First-principles data

We ran r2SCAN+rVV10 on a t-HfO$_2$ (110) slab in vacuum (P42/nmc, 6 cation layers) (Miller indices referred to a 3.6 × 3.6 × 5.2 Å cell, 1 H$_2$O adsorbed per 26 Å² surface cell on each side) (remark: not checked against measurements; it may have no barrier to the lower form; only metastable) and found that its energy relative to the bulk monoclinic (P21/c) phase and free H2O at 0 K is 383.9 meV per cation and its energy above the lowest structure found for this film is 201 meV per cation.
When a slab model of the orthorhombic Pca21 Hf$_{0.5}$Zr$_{0.5}$O$_2$ (100) surface (free-standing, 4 cation layers) (polar axis: c, ordering: alternate Hf and Zr planes, adsorbate loading per face: 2 H$_2$O per 26 Å²) is calculated with one-shot HSE06 on r2SCAN+rVV10 orbitals and geometries (remark: not checked against measurements), the energy relative to the bulk monoclinic (P21/c) phase and free H2O at 0 K is 77.4 meV per cation and the energy of the crystal that it was cut from relative to the bulk monoclinic (P21/c) phase is 66.1 meV per cation.
When a freestanding (001)-oriented antipolar Pbca ZrO$_2$ thin film with a thickness of 6 cation layers (Miller indices referred to a 10.1 × 5.3 × 5.1 Å cell, 5 H$_2$O adsorbed per 53 Å² surface cell on each side) is calculated with r2SCAN on r2SCAN+rVV10 geometries (remark: not checked against measurements), the energy relative to the bulk monoclinic (P21/c) phase and free H2O at 0 K is -67.7 meV per cation and the energy of the crystal that it was cut from relative to the bulk monoclinic (P21/c) phase is 39.8 meV per cation.